Computed values

| Formula | System | Method | Remark | Rise of the departing fragment (at 20.8 fs) [Å] | Rise of the departing fragment (at 41.8 fs) [Å] | Rise of the departing fragment (at 70.3 fs) [Å] | Rise of the departing fragment (at 104.8 fs) [Å] | Rise of the departing fragment (at 136.3 fs) [Å] | Rise of the departing fragment (at 179.8 fs) [Å] |
|---|---|---|---|---|---|---|---|---|---|
| aminated monoclinic HfO2(001), with 3.8 bridging NH2 and 3.8 bridging OH per nm², then modified (added HCl: 5.7 per nm²) | recoil ejection of Cl from the surface, kick along the outward normal to the Cl atom, which has no covalent bonds to the surface and lies 0.08 Å below the highest atom, 1.06 nm² cell at 0 K, one trajectory after a recoil of 1.248 eV, the departing fragment being the kicked atoms with any ligands that hung on them, less any that have broken away | r²SCAN molecular dynamics | may be off, as the trajectory didn't conserve energy well | 0.53 | 1.00 | 1.52 | 2.02 | 2.51 | 3.01 |